Computed values

When a freestanding sheet of BN is calculated with PBEsol, the mean in-plane Young's modulus of the sheet is 276.7 N/m. We ran r²SCAN on vanadium at the Mo position (site 1 of 2) in NbWMo₂S₈ [Pmm2] (1 in 4) (remark: doubtful) and found that its density of states within about 0.4 eV of the Fermi level is 0.288 states/eV per atom. We ran CHGNet 0.3.0 (machine-learned potential) on the (001) ZnWO₄ surface [P2/c] (12.3 Å film) and found that its surface energy is 0.77 J/m2. We ran LDA on Na at the Mg position (site 2 of 2) in Mg₆CdZnSe₈ [Cmmm] (1 in 12) and found that its theoretical widest gap near the Fermi level is 0.770 eV and its theoretical gap between filled and empty levels is 0.000 eV. We ran PBEsol on CuAgTl₂Sn₄P₈ [C2] and found that its theoretical band gap is 0.00 eV. We ran PBE on a neutral Hf vacancy in Hf2TiCN2 [P-3m1] (24-atom cell) and found that its mean outward shift of the defect site's first shell of neighbours is 0.089 Å and its largest shift of a host atom is 0.125 Å. We ran PBE+D3 on Pb at the In position (4-fold site) in InGaS₃ [P1] (1 in 6) (remark: doubtful: it includes the strain energy of another functional's geometry) and found that its substitution energy is 1.46 eV. When Sb at the S position (next to 3 W) in NbWS₄ [P6̄m2] (1 in 16) is calculated with PBE+D3(BJ), the substitution energy is 2.48 eV.